Calculated properties

Within r²SCAN+U, Cu3GeO4 (C2/m, no. 12) (remark: the magnetic order is undecided) is found to have a largest site-resolved magnetic moment of 0.69 μ_B, a saturation magnetic polarisation Js of 0.13 T and an E(lowest non-FM order) − E(FM) of 0.0 meV per magnetic atom. Ta2VCo20B6 (Fm-3m) was studied in r²SCAN, where its largest site-resolved magnetic moment equals 1.49 μ_B, its saturation magnetic polarisation Js equals 0.90 T and its absolute DOS spin polarization at EF equals 57 %. NbMnB4 (Immm) was studied in r²SCAN (remark: the magnetic order is undecided), where its largest site-resolved magnetic moment equals 3.40 μ_B, its saturation magnetic polarisation Js equals 0.74 T, its absolute DOS spin polarization at EF equals 9 % and its E(lowest non-FM order) − E(FM) equals 3 meV per magnetic atom. Lu4ScRu3 (P4/mmm, no. 123) was studied in r²SCAN, where its largest site-resolved magnetic moment equals 0.65 μ_B, its saturation magnetic polarisation Js equals 0.00 T, its absolute DOS spin polarization at EF equals 0.00 % and its E(lowest non-FM order) − E(FM) equals -7 meV per magnetic atom. Within r²SCAN+U, BaSrV2O6 (Cmc21) is found to have a largest site-resolved magnetic moment of 0.84 μ_B, a saturation magnetic polarisation Js of 0.18 T and an E(lowest non-FM order) − E(FM) of 7 meV per magnetic atom. YB (R-3m, no. 166) was studied in r²SCAN+rVV10 (remark: the magnetic order is undecided), where its largest site-resolved magnetic moment equals 0.23 μ_B, its saturation magnetic polarisation Js equals 0.04 T and its absolute DOS spin polarization at EF equals 7 %. FeV2O6 (C2/c, no. 15) was studied in r²SCAN+U (remark: the magnetic order is undecided), where its largest site-resolved magnetic moment equals 3.46 μ_B, its saturation magnetic polarisation Js equals 0.37 T and its E(lowest non-FM order) − E(FM) equals 0.0 meV per magnetic atom. Ca4CrV3O12 (R-3, no. 148) was studied in r²SCAN+U, where its largest site-resolved magnetic moment equals 2.63 μ_B, its saturation magnetic polarisation Js equals 0.23 T, its absolute DOS spin polarization at EF equals 100 % and its E(lowest non-FM order) − E(FM) equals 4 meV per magnetic atom. Within r²SCAN, ScCoSb (F-43m) is found to have a largest site-resolved magnetic moment of 0.92 μ_B, a saturation magnetic polarisation Js of 0.00 T, an absolute DOS spin polarization at EF of 0.00 % and an E(lowest non-FM order) − E(FM) of -9 meV per magnetic atom. Ca8Cr3RhV4O24 (P-1, no. 2) was studied in r²SCAN+U, where its largest site-resolved magnetic moment equals 2.28 μ_B, its absolute DOS spin polarization at EF equals 100 % and its E(lowest non-FM order) − E(FM) equals -26 meV per magnetic atom. Within r²SCANh, WMo2O6 (P-31m, no. 162) is found to have a largest site-resolved magnetic moment of 1.18 μ_B and a saturation magnetic polarisation Js of 0.00 T. LiAl3V2S8 (Imm2) was studied in r²SCAN (remark: the magnetic order is undecided), where its largest site-resolved magnetic moment equals 1.69 μ_B, its saturation magnetic polarisation Js equals 0.19 T and its E(lowest non-FM order) − E(FM) equals 1 meV per magnetic atom. NbVAl2 (P4/mmm) was studied in r²SCAN, where its largest site-resolved magnetic moment equals 1.21 μ_B, its saturation magnetic polarisation Js equals 0.00 T, its absolute DOS spin polarization at EF equals 0.00 % and its E(lowest non-FM order) − E(FM) equals -67.2 meV per magnetic atom. MoO(PO4) (Cc, no. 9) was studied in r²SCAN+U, where its largest site-resolved magnetic moment equals 0.43 μ_B, its saturation magnetic polarisation Js equals 0.00 T and its E(lowest non-FM order) − E(FM) equals -6 meV per magnetic atom. Within r²SCAN, Fe2CoRh (Pmma, no. 51) is found to have a largest site-resolved magnetic moment of 3.32 μ_B, a saturation magnetic polarisation Js of 2.16 T, an absolute DOS spin polarization at EF of 59 % and an E(lowest non-FM order) − E(FM) of 63 meV per magnetic atom. Within r²SCAN+U, Nb2V4O9 (P3c1) is found to have a largest site-resolved magnetic moment of 2.03 μ_B, a saturation magnetic polarisation Js of 0.00 T and an E(lowest non-FM order) − E(FM) of -181 meV per magnetic atom.